Computed values

4H-SiC(1-100)/SiO<sub>2</sub> interface structure, O atom (bonded to 1 H at 0.98 Å and 1 Si at 1.61 Å with an angle of 109°; bonded to the added H; 1.3 Å into the amorphous SiO2 from the interface) at interstitial H (charge -1; 0.6 Å into the amorphous SiO2 from the interface) in a stack by PBEsol ΔSCF on HSE06 geometries (remark: atoms' shifts narrowly missed their lab check; one small model of the interface; the H stays a proton, with its electrons on the stack's own atoms) → O 1s BE shift (reference: mean peak position inside the amorphous SiO<sub>2</sub>, defect absent) -1.78 eV, initial-state (IS) core-level shift ΔE<sub>IS</sub> of O 1s, with the mean binding energy inside the defect-free amorphous SiO<sub>2</sub> taken as zero -1.30 eV, O 1s final-state shift, referenced to the mean peak position in the interior of the pristine amorphous SiO<sub>2</sub> -0.48 eV
Al2O3 on As-terminated In0.5Ga0.5As(001), O atom (bonded to 2 Al at 1.71 to 1.76 Å with an angle of 150°; 2.1 Å into the amorphous Al2O3 from the interface) in a stack by HSE06 ΔSCF (remark: atoms' shifts narrowly missed their lab check; one small model of the interface; the alloy is an ordered stand-in) → O 1s XPS peak shift towards higher binding energy from the average position inside the amorphous Al<sub>2</sub>O<sub>3</sub> -1.76 eV
amorphous indium gallium zinc oxide with an atomic ratio of In:Ga:Zn = 2:1:1, O atom (of a hydroxyl; neighbours Zn at 1.91 Å (which has 4 O), Zn at 2.00 Å (3 O); H at 0.979 Å; 0.98 Å from the defect) at interstitial H (charge -1; as a hydroxyl; nearest metals Zn at 2.5 Å, Zn at 2.6 Å, In at 2.6 Å, In at 2.8 Å and Ga at 2.8 Å) by LAK ΔSCF on r2SCAN geometries (remark: a learned potential made the glass; metals trap two of the electrons, and in HSE06 such forms are almost never as stable as charge +1; includes a lasting rearrangement of the glass; without the cell's charged background, about 0.2 eV higher per unit of positive charge) → ΔBE(O 1s) relative to the O mean in the defect-free film 0.22 eV
O-enriched TiN(001)/monoclinic HfO<sub>2</sub>(010)/TiN(001) heterostructure (O excess of 3.7 nm⁻²), O atom (bonded to 1 Ti at 1.92 Å and 3 Hf at 2.19 to 2.43 Å; bonded to the added Ti; 4.2 Å into the monoclinic HfO2(010) from the electrode's outer plane) at Ti on Hf's site (3.2 Å into the monoclinic HfO2(010) from the electrode's outer plane) in a stack by LAK ΔSCF on r2SCAN geometries (remark: atoms' shifts narrowly missed their lab check; one small model of the interface; the shift's zero is unsure by a few tenths of an eV) → O 1s binding energy minus its mean over atoms 3 to 5.5 Å from the metal in monoclinic HfO<sub>2</sub>(010) without the defect 0.31 eV
low quartz (SiO<sub>2</sub>), Cd on the Si site (Cd<sub>Si</sub>), charge -2, atom: O with 1 Si at 1.56 Å and 1 Cd at 2.12 Å, 2.1 Å from the defect by r2SCAN ΔSCF (remark: such values missed their lab check) → O 1s core-level shift relative to the perfect crystal -4.36 eV, O 1s initial-state CLS vs. defect-free bulk -3.72 eV, core-hole screening component of the oxygen 1s XPS chemical shift vs. the defect-free crystal -0.64 eV
a-Al<sub>2</sub>O<sub>3</sub>/a-SiO<sub>2</sub> stack, O atom (bonded to 1 Si at 1.64 Å and 1 Al at 1.68 Å with an angle of 129°; 3.5 Å from the defect's centre; 0.7 Å into the amorphous SiO2 from the interface) at interstitial H (charge +1; 1.5 Å into the amorphous SiO2 from the interface) in a stack by r2SCAN ΔSCF on HSE06 geometries (remark: atoms' shifts narrowly missed their lab check; one small model of the interface; includes a wider rearrangement of the stack; not converged with the cell's size) → O 1s binding energy shift with respect to the same atom without the defect 0.06 eV
amorphous In-Zn-O with In:Zn = 5:1, O atom (neighbours Zn at 2.08 Å (which has 4 O), In at 2.09 Å (5 O), In at 2.17 Å (5 O), In at 2.37 Å (6 O)), melt-quench model no. 1, without defects by r2SCAN ΔSCF (remark: not checked against measurements; a learned potential made the glass) → ΔBE(O 1s) relative to the O mean in the defect-free film 0.49 eV
bixbyite In2O3 (Ia-3), As on O's site, charge +1, atom: O with 1 As at 1.88 Å and 2 In at 2.20 to 2.21 Å, 1.9 Å from the defect by HSE06 ΔSCF on r2SCAN geometries (remark: such values missed their lab check) → O 1s core-level shift relative to the perfect crystal 1.15 eV